DFT results

[DFT-r2SCAN] Pd2SbTe (#187): shear modulus = 29 GPa, Young's modulus = 79 GPa
[DFT-r2SCAN] MgCoSi2 (magnesium cobalt silicide) (#63): shear modulus = 71 GPa, Young's modulus = 178 GPa
[DFT-r2SCAN] Ba3Y(BO3)3 (R-3): shear modulus = 38 GPa, Young's modulus = 98 GPa
[r2SCAN+rVV10] BaBi2 (P21/m): shear modulus = 18 GPa, Young's modulus = 46 GPa
[DFT-r2SCAN] Zr4TiSiSb2 (#140): shear modulus = 66 GPa, Young's modulus = 170 GPa
[DFT-r2SCAN] Ni3RuSi4 (nickel ruthenium silicide) (#146): shear modulus = 90 GPa, Young's modulus = 237 GPa
[DFT-r2SCAN] LuIrSi (lutetium iridium silicide) (#62): shear modulus = 93 GPa, Young's modulus = 235 GPa
[r2SCAN+rVV10] Ba4SiAs4 (#218): shear modulus = 22 GPa, Young's modulus = 57 GPa
[DFT-r2SCAN] RbBiSiS4 (#14): shear modulus = 13 GPa, Young's modulus = 31 GPa
[r2SCAN+rVV10] C11b tungsten disilicide: shear modulus = 211 GPa, Young's modulus = 489 GPa [expt.: shear modulus = 204 GPa, Young's modulus = 468 GPa]
[r2SCAN+rVV10] Rb2HgSnSe4 (rubidium mercury tin selenide) (#121): shear modulus = 14 GPa, Young's modulus = 35 GPa
[r2SCAN+U] Ba7SrNi8F32 (P1): shear modulus = 30 GPa, Young's modulus = 78 GPa
[r2SCAN+rVV10] Hg3Cd8RuSe12 (P1): shear modulus = 14 GPa, Young's modulus = 37 GPa
[DFT-r2SCAN] Al2Se3 (aluminum selenide) (#9): shear modulus = 23 GPa, Young's modulus = 56 GPa
[DFT-r2SCAN] Pt-Al compound Pt2Al (#62): shear modulus = 65 GPa, Young's modulus = 179 GPa
[DFT-r2SCAN] In2TeS4 (I4/m): shear modulus = 16 GPa, Young's modulus = 38 GPa
[DFT-r2SCAN] Li2Pd2H (lithium palladium hydride) (#123): shear modulus = 34 GPa, Young's modulus = 90 GPa
[r2SCAN+rVV10] Nd-Dy compound NdDy3 (#194): shear modulus = 25 GPa, Young's modulus = 63 GPa
[DFT-PBEsol] Ta-Pd compound TaPd (#129): shear modulus = 75 GPa, Young's modulus = 202 GPa
[DFT-r2SCAN] WRu2 (Cmcm): shear modulus = 146 GPa, Young's modulus = 380 GPa
[r2SCAN+rVV10] Rb2MgI4 (rubidium magnesium iodide) (#139): shear modulus = 6 GPa, Young's modulus = 16 GPa
[DFT-r2SCAN] Ti-Pd-In compound TiPd3In (#15): shear modulus = 49 GPa, Young's modulus = 133 GPa
[DFT-PBEsol] Ba2Nb5O9 (barium niobium oxide) (#123): shear modulus = 114 GPa, Young's modulus = 287 GPa
[DFT-r2SCAN] Sr-Ag-Cd compound Sr4Ag3Cd (#25): shear modulus = 13 GPa, Young's modulus = 34 GPa